Calculated properties

HSE06 on r2SCAN+rVV10 geometries run on AbA Ca-stacked BP on WSSe, with the WSSe atomic planes S, W, Se from the bottom up, sites lettered from the bottom, anions in capitals, strained to a common lattice (remark: not checked against measurements) finished: VBM energy at K with the top-side vacuum level set to zero = -5.269 eV, fraction of the VBM probability density in layer 1 from the bottom = 81 %, fraction of the VBM probability density in layer 2 from the bottom = 19 %, E_CBM(K) − E_vac (top side) = -4.105 eV, wavefunction weight on layer 1 from the bottom at the conduction band edge Ec = 4 %, wavefunction weight on layer 2 from the bottom at the conduction band edge Ec = 96 %
r2SCAN on r2SCAN+rVV10 geometries run on bare Rh(111) slab, surface Rh atom (bonded to 9 Rh, and to Br of the adsorbate; 0.1 Å above the adsorbate-free surface's top heavy atom; one of 3 alike) beside intact adsorbed SiBr4, coverage 1.01 per nm² (remark: at best metastable, as a reacted form is lower) finished: ground-state Bader charge of Rh = -0.01 e, Bader charge of Rh with the core hole (hole charge included) = -0.12 e
rev-vdW-DF2 run on the reaction (CH3)3CNH2* → CH3C(CH2)(CH3)NH2* + H* on Co(0001) finished: breaking C-H bond distance at the TS = 1.58 angstrom, absolute value of the transition-state imaginary frequency, frozen slab = 931 1/cm, Bader charge on the adsorbate in the transition state (net) = -0.16 e, change in forward activation energy on including zero-point energy = -0.17 eV
RPBE run on InP in F-43m, #216, periodically ordered alloy containing 1 Cd_In per 8 In lattice sites, neutral In7CdP8 cell of symmetry F-43m, in shear on (111) along [11-2], other stresses relaxed finished: true shear stress τ at γ = 21% = 3.03 GPa, true shear stress τ at γ = 24.5% = 3.34 GPa, true shear stress τ at γ = 28% = 3.59 GPa, true shear stress τ at γ = 31.5% = 3.78 GPa, true shear stress τ at γ = 35% = 3.94 GPa, true shear stress τ at γ = 38.5% = 4.06 GPa
harmonic transition-state theory on RPBE//rev-vdW-DF2 run on reaction Ru(CH3C(O)CHC(CH2)O)(acac)2* → Ru(acac)2* + CH3C(O)CHC(CH2)O* on Al/Ru-terminated RuAl(110), acac: acetylacetonate (remark: a much lower path may exist; the saddle is mainly another motion than the bond's breaking) finished: log10 of the forward rate coefficient in s⁻¹ at 200 °C = -3.4, log10 of the forward rate coefficient in s⁻¹ at 300 °C = -0.6, log10 of the forward rate coefficient in s⁻¹ at 400 °C = 1.3, log10 of the reverse rate constant in s⁻¹ at 300 °C, per site at unit coverages = -3.0
rev-vdW-DF2 run on amorphous InGaZnO4 with 6.9 OH per nm², band of the Zn-O stretch of OH bonded to two Zn (one mode per cell) at the reacting site after the step O-AlCl2* + H2O → O-AlCl(OH)* + HCl (earlier: AlCl3 monomer binds at O-H and loses Cl as HCl), 1.2 nm² cell (remark: such values missed their lab check in r2SCAN+rVV10; one small patch, and a learned potential made the glass; the product may have lower forms; less sure, as it couples to atoms that were held) finished: harmonic frequency ω = 376 1/cm
LAK on r2SCAN geometries run on amorphous In-Ga-Zn oxide (In:Ga:Zn = 5:1:3), Ga atom (bonded to 4 O at 1.82 to 1.89 Å), defect-free, quenched sample 6 (remark: such values missed their lab check; a learned potential made the glass) finished: ⁷¹Ga QCC (C_Q) = 20.9 MHz
HSE run on HfO2 in Pca21, Y on Hf's site next to interstitial H, charge +1, spin 1/2, about C1 symmetry, nucleus: Y with 8 O at 2.14 to 3.06 Å and 1 H at 2.75 Å, part of the defect, 2.39 Å from the atom with the most spin (remark: the electron may be partly the host's own; the isotropic part lacks core polarization) finished: isotropic HFCC of ⁸⁹Y = 1.30 MHz, anisotropic ⁸⁹Y hyperfine parameter b (A∥ = a + 2b) = -0.55 MHz
r²SCAN run on F at the Σ9 (221)[1-10] symmetric tilt grain boundary in fcc Ir, substituting for Ir, 1.13 solute atoms per nm² finished: minimum F-Ir distance = 2.01 angstrom, net atomic charge of the F solute from Bader analysis = -0.66 e, GB expansion along the plane normal, referenced to the clean GB = -0.03 angstrom
r²SCAN run on Ru in Fm-3m, under a constant hydrostatic tension of 2 GPa finished: a = 3.793 angstrom
r²SCAN run on amorphous In-Ga-Zn oxide (In:Ga:Zn = 2:3:1), 12 O atoms (those within 4 Å of the defect) at an O vacancy (charge 0; the missing O was bonded to 2 In and 2 Ga; nearest metals Ga at 1.7 Å, In at 1.9 Å, Ga at 2.6 Å, In at 2.7 Å and Ga at 3.6 Å) (remark: not checked against measurements; a learned potential made the glass) finished: site-averaged initial-state O 1s CLBE shift relative to the same sites without the defect = 0.07 eV
r2SCAN+rVV10 run on a shorted capacitor of tetragonal (P4mm) KNbO3 (001) between Ni-ended NiAl(001) electrodes, 16 cation planes thick, ending in NbO2 below and KO above, CsCl-type NiAl strained to fit the film, abrupt single-domain model, polarized toward the top interface, planes counted from the interface that the polarization points away from (remark: not checked against measurements) finished: mean net Bader charge on the cations of cation layer 1 = 2.58 e, mean net Bader charge on the cations of cation layer 2 = 0.84 e, mean net Bader charge on the cations of cation layer 3 = 2.84 e, mean net Bader charge on the cations of cation layer 4 = 0.83 e, mean net Bader charge on the cations of cation layer 5 = 2.85 e, mean net Bader charge on the cations of cation layer 6 = 0.83 e